DFT results

* CoNi2ZnN (P4/mmm): r2SCAN meta-GGA states at the Fermi level per eV per atom of its element (Co 3d) 0.65, states at the Fermi level per eV per atom of its element (Ni 3d) 0.37, states at the Fermi level per eV per atom of its element (Zn 3d) 0.004, states at the Fermi level per eV per atom of its element (N 2p) 0.15
* TiNi2Ga2 (Pmmn): r2SCAN meta-GGA states at the Fermi level per eV per atom of its element (Ti 3d) 0.70, states at the Fermi level per eV per atom of its element (Ni 3d) 0.39, states at the Fermi level per eV per atom of its element (Ga 4s) 0.019, states at the Fermi level per eV per atom of its element (Ga 4p) 0.21
* Sc2ZrCu (P4/mmm): r2SCAN meta-GGA states at the Fermi level per eV per atom of its element (Sc 3d) 0.82, states at the Fermi level per eV per atom of its element (Zr 4d) 1.22, states at the Fermi level per eV per atom of its element (Cu 3d) 0.072
* Y3ThRu4 (R-3m): r2SCAN meta-GGA states at the Fermi level per eV per atom of its element (Y 4d) 0.23, states at the Fermi level per eV per atom of its element (Th 6d) 0.24, states at the Fermi level per eV per atom of its element (Th 5f) 0.074, states at the Fermi level per eV per atom of its element (Ru 4d) 0.50